Simulation summary

The Pb_Ga defect in AlGaO₃ (R32) (1 in every 8 substituted) was studied in GGA-PBEsol, where its M_tot per cell equals 0.926 μ_B and its largest atomic spin magnetic moment equals 0.130 μ_B.
Co₅Ti (R32) was studied in GGA-PBE (remark: doubtful), where its bulk resistivity × MFP, directional mean equals 11.22 10⁻¹⁶ Ω m², its ρλ perpendicular to the c-axis equals 10.85 10⁻¹⁶ Ω m², its c-axis resistivity scaling figure of merit (ρ_0λ) equals 12.06 10⁻¹⁶ Ω m² and its enthalpy of mixing ΔH_mix with respect to pure P63/mmc titanium and P63/mmc cobalt equals -113.9 meV per atom.